Calculated properties

A surface Mo atom (bonded to H and 10 Mo, and to C and Si of the adsorbate; 0.1 Å above the adsorbate-free surface's top heavy atom; one of 2 alike) beside the adsorbed product of the step SiHMe3 → SiMe3* + H* on bare Mo(110) (coverage 0.89 per nm²) was studied in r2SCAN ΔSCF on r2SCAN+rVV10 geometries (remark: its lab check passed, but had no case like this; the product may have lower forms), where its Mo 3d5/2 core-level binding energy relative to EF (calibrated against one experimental peak) equals 227.82 eV, its XPS chemical shift of Mo 3d5/2 from the substrate component equals -0.07 eV, its Mo 3d5/2 BE shift from the substrate line (initial-state part only) equals 0.05 eV and its core-hole screening contribution to the Mo 3d5/2 BE shift relative to the substrate signal equals -0.12 eV. Within a collision-limit estimate on PBE0-D3(BJ) with Lindemann falloff, the gas-phase reaction SiH2I2 → SiH2I + I (remark: not checked against measurements) is found to have a log10 of the upper limit to the rate constant in s⁻¹ at 300 °C in 100 Pa of N₂ of -12.6. Within scalar-relativistic CCSD(T), a two-atom system of uncharged Cr and W in free space (lowest-energy state found, with respect to the isolated atoms) (remark: not checked against measurements; lacks spin-orbit coupling, which matters here; less sure, as one determinant describes the pair poorly) is found to have a pair interaction energy at an interatomic distance of 1.2 Å of 37.68 eV, a pair interaction energy at an interatomic distance of 1.3 Å of 19.47 eV, a pair interaction energy at an interatomic distance of 1.6 Å of -0.140 eV and a pair interaction energy at an interatomic distance of 1.8 Å of -1.716 eV. Within DFT-PBEsol, the Σ33(118) STGB with tilt axis [11̄0] in face-centred cubic Al (remark: not checked against measurements) is found to have a W_sep of 1.74 J m-2. the gas-phase reaction cyclo[CH2CH2CH2CH2CH2CH2CH2CH2] → cyclo[CH2CH2CH2CH2CH2CH2CHCH] + H2 was studied in r2SCAN+rVV10//PBE0-D3(BJ) (remark: the same calculation in ωB97M-V missed its lab check on main-group barriers), where its single-step activation enthalpy at 298 K equals 460.2 kJ mol⁻¹. Within ωB97M-V//ωB97X-D3(BJ), gaseous BMe2(OSiMe3) (name: dimethyl(trimethylsiloxy)borane) is found to have an energy change on structural relaxation of the cation after vertical ionization of -0.67 eV. Within PW6B95-D3(BJ)//ωB97X-D3(BJ), the gas-phase ligand exchange MoH2Cp2 + AlCl3 → MoH2CpCl + AlCpCl2 (remark: not checked against measurements) is found to have an enthalpy change of the reaction at 298 K of 171.6 kJ mol⁻¹. Al in place of one Sc atom in the top plane of the Sc-terminated ScSi(010) surface (axes c < a < b) was studied in BEEF-vdW on rescaled rev-vdW-DF2 geometries (remark: the same calculation in rev-vdW-DF2 missed its lab check on pure metals; reference state: run without spin, though it may be magnetic), where its segregation energy ΔE_seg referenced to a like site 4.8 Å beneath the surface (negative values favour this site) equals -0.46 eV. WF₆ adsorbed on the clean, buckled-dimer Ge(100)-p(2×2) surface (coverage 0.78 × 10¹⁴ cm⁻², molecular state) was studied in r2SCAN+rVV10 (remark: partly dissociated, with a bond stretched by over 18%), where its energy cost of deforming the surface to its adsorbed geometry equals 0.42 eV, its adsorbate distortion energy equals 2.88 eV, its interaction energy of adsorbate and substrate frozen in their adsorbed geometries equals -4.02 eV and its dispersion component of the adsorption energy from the nonlocal correlation functional equals -0.30 eV. [010](2̄01) slip in monoclinic Ga₂O₃ [C2/m, No. 12] (sheared between atomic layers spaced 1.07 Å, unit-cell edges in the order b < c < a) was studied in DFT-r2SCAN, where its magnitude of the slip vector equals 3.040 Å. Within r2SCAN on r2SCAN+rVV10 geometries, a C atom (bonded to 3 H and C; one of 2 alike) of intact adsorbed Ru(EtCp)2 on Ru(0001) slab with an ordered (2×2) overlayer of O adatoms in threefold hcp positions (¼ monolayer) (adsorbed at a surface density of 0.99 × 10¹⁴ per cm²) (remark: the hole is probably overscreened in this small cell) is found to have a Bader charge of C with the core hole (hole charge included) of -1.10 e and a change in adsorbate Bader electron population from the ground state to the core-hole state (overestimates electron transfer) of 0.36. Bis(acetylacetonato)dicarbonylruthenium adsorbed on amorphous MoO₃, OH coverage 4.1 nm⁻² (native MoOx model) (surface cell area 1.46 nm², p = 10 Pa) was studied in transition-state theory on r2SCAN+rVV10 (remark: not checked against measurements; one patch of a glass that a learned potential made), where its common logarithm of the fraction of sites occupied by the intact molecule at equilibrium at 250 °C, disregarding reactions equals -4.5. Within DFT-PBEsol, hexagonal wurtzite AlN containing lanthanum on 16.7% of cation sites, arranged as whole columns along [0001] (zero stress, Al₄₀La₈N₄₈ supercell, homogeneous polarization switching via the layered hexagonal phase) (remark: not checked against measurements) is found to have an energy barrier for polarization reversal of 293.6 meV per formula unit, an end-point energy difference of the switching path (final minus initial) at fixed dopant arrangement of -0.2 meV per formula unit and a half the switched polarization along c of 120.0 μC cm⁻². Within optB88-vdW on rev-vdW-DF2 geometries, an ordered monolayer of the phosphonic acid C6H6F9O3P (R-PO(OH)2 → RPO3H* + H*, R = 1H,1H,2H,2H-perfluorohexyl, H* on a surface anion) on uncoated Cu₂O(111) substrate (remark: not checked against measurements; a non-stoichiometric surface may be more stable; a small difference, which magnifies errors; at one density or more, a proton has passed between the heads, so the equation gives their average form; at one density or more, includes a rearrangement of the surface; at one density or more, protons moved, so the layer isn't quite the equation's product) is found to have a ΔE_rxn per additional molecule for a coverage change from 1.61 to 2.15 nm⁻² (exothermic if negative) of -3.1 eV. Within r2SCAN on r2SCAN+rVV10 geometries, co-substituted Sc_Al–O_N pair at the 180° (101̄0) DW in wurtzite-phase AlN (zigzag IDB*, q = +1, defect sites (0.333, 0.667, 0) and (-0.333, 0.333, 0) in the nonpolar parent cell, 1 defect per 93 Å²) (remark: not checked against measurements; uncorrected for its images' field, which can attract the wall) is found to have an E_bind (defect–wall, positive when attractive) of 0.199 eV and a magnitude of the defect energy difference between the two domains of 0.000 eV. Within PBEsol on r2SCAN geometries, Ga-site Ti at an IDB* on the (101̄0) plane in hexagonal GaN [P6₃mc, No. 186] (net charge +1 e) (remark: not checked against measurements) is found to have an E_seg at the site nearest the fault plane, negative for binding of -0.101 eV and an E_seg at the most stable site near the fault, negative for binding of -0.138 eV. Within BEEF-vdW on rescaled rev-vdW-DF2 geometries, P in place of one Co atom 3.8 Å below the Co/Si-terminated CoSi2(110) surface (remark: the same calculation in rev-vdW-DF2 missed its lab check on pure metals) is found to have a ΔE for host + PH₃(g) → host with P replacing one Co + 3/2 H₂(g) + Co(s, ferromagnetic) of 1.46 eV. Iridium incorporated on the aluminum sublattice in AlN (direction-averaged, q = +2, n_def = 1e20 cm⁻³, carrier-phonon scattering not included) was studied in HSE06 (partly with r2SCAN force constants) + T-matrix and Boltzmann transport (remark: the same calculation in r2SCAN missed its lab check on dopants that give free carriers; the defect's scattering is probably a little low; from a small supercell, whose images affect the defect strongly), where its relative decrease in lattice thermal conductivity κL at room temperature equals 71 % and its additional thermal resistivity at room temperature equals 7.3 m K/kW. Cleavage on the (11-20) plane of Be [P63/mmc] was studied in DFT-r2SCAN (remark: this method missed its lab check; leaves out plastic flow and lattice trapping), where its Griffith K_Ic for the least tough crack-front direction equals 1.19 MPa m^0.5 and its ideally brittle (Griffith) mode I toughness, maximised over crack front orientation equals 1.22 MPa m^0.5. Within transition-state theory on rev-vdW-DF2//r2SCAN+rVV10, a full inhibitor layer of 1,3-diisopropylimidazol-2-ylidene (bound by IiPr → IiPr*) on clean Cu(111) surface (1.3 molecules per nm² in a 1.48 nm² surface cell) (remark: r2SCAN+rVV10 missed its lab check on layers' densities and losses) is found to have a log10 of the molecular desorption rate constant in s⁻¹ at 150 °C of -3.1, a log10 of the molecular desorption rate constant in s⁻¹ at 250 °C of 0.9, a log10 of the molecular desorption rate constant in s⁻¹ at 350 °C of 3.6 and a log10 of the molecular desorption rate constant in s⁻¹ at 450 °C of 5.6. Boron incorporated on the silicon sublattice paired with copper at an interstitial site in α-quartz SiO₂ [P3₂21, No. 154] (charge +1, spin 1/2, about C1 symmetry, nucleus: Si with 4 O at 1.60 to 1.66 Å, 3.4 Å from the atom with the most spin) was studied in DFT-HSE06 (remark: the isotropic part lacks core polarization), where its smallest-magnitude principal value of the ²⁹Si hyperfine tensor equals -4.42 MHz, its ²⁹Si hyperfine parameter A2 (principal values ordered by magnitude) equals -4.78 MHz and its ²⁹Si principal hyperfine coupling constant of largest magnitude equals -7.41 MHz. Within transition-state theory on optB88-vdW//r2SCAN+rVV10 (no better than guessing on published processes), the initial uptake of HfCl4 after the inhibitor 1,3-diisopropylimidazol-2-ylidene (100 Pa; a layer with a one-molecule gap in each cell wherever it stays) on pristine W(110) compared with an amorphous Si₃N₄ surface carrying 4.3 NH₂ and 4.3 NH groups per nm² (precursor pressure of 10 Pa) (remark: r2SCAN+rVV10 missed its lab check on sticking probabilities; first steps on ideal surfaces, not a film's selectivity; one patch of a glass that a learned potential made; the slab has a lower form; this approach missed its lab check on selectivity; uptake on Si3N4 may be too high; uptake on W(110) may be too high) is found to have a log10 of the ratio of the uptake rate on W(110) to that on Si₃N₄ at 150 °C of 0.0, a log10 of the ratio of the uptake rate on W(110) to that on Si₃N₄ at 250 °C of 0.0 and a log10 of the ratio of the uptake rate on W(110) to that on Si₃N₄ at 350 °C of 0.0. Within PBE0-D3(BJ)/SMD//B3LYP-D4, aqueous Ti–N bond cleavage by H₂O₂ (O–O bond intact) in the Ti(OH)₃-NH₂ cluster model of an oxidized titanium nitride surface (3 additional explicit waters, etchant concentration 1 mol/L, via initial coordination of the entering group to the metal) (remark: this method missed its lab check; includes the metal's uptake of water; the metal may hold too few waters) is found to have a ΔG of the reactant complex vs. separated reactants (25 °C) of -9.9 kJ mol⁻¹, a free energy of the Ti–O bond-forming transition state TS1 relative to the isolated reactants at 25 °C of 1.9 kJ mol⁻¹, a ΔG of the first intermediate (bond unbroken, new non-aqua ligand on the metal) vs. separated reactants at 25 °C of -3.5 kJ mol⁻¹, a Gibbs free energy of the second transition state (H transfer) relative to the separated reactants at 25 °C of 30.7 kJ mol⁻¹, a G_rel of intermediate 2 after coordination of a new non-water ligand to the metal and before bond cleavage (25 °C, reference: separated reactants) of -12.1 kJ mol⁻¹ and a Gibbs energy at 25 °C of the third activated complex (formation of the Ti–O bond and transfer of hydrogen) taking the separated reactants as zero of -19.6 kJ mol⁻¹. H at an interstitial site in amorphous In-Ga-Zn oxide (In:Ga:Zn = 1:4:1 at. ratio) (sample #5, 174 atoms) was studied in HSE06 (relaxed in HSE06) + transition-state theory with r2SCAN prefactors (remark: a learned potential made the glass; the activation energy is too high, to judge by measurements), where its Ea from an Arrhenius fit of the defect diffusivity over 100–400 °C, charge state +1 equals 1.55 eV and its log10 of the diffusion prefactor in cm²/s (charge +1, 100 to 400 °C) equals -0.7.